DFT results

Si2C3 (Imma, No. 74) was studied in GFN1-xTB (tight binding), where its density of states N(E) averaged over approximately EF ± 0.2 eV equals 0.198 states/eV per atom.
Within PBEsol+D3, Hg5ZnS3Se3 (P3m1, No. 156) is found to have a V/N of 24.9 Å^3/atom.
BaCr2O5 (Pmmn, No. 59) (+3% [001] uniaxial strain) was studied in DFT (r2SCAN), where its magnetic moment per atom equals 0.00 μB per atom.
Within rVV10, HfTeHI (R3m, No. 160) is found to have an electron effective mass of 0.50 m0.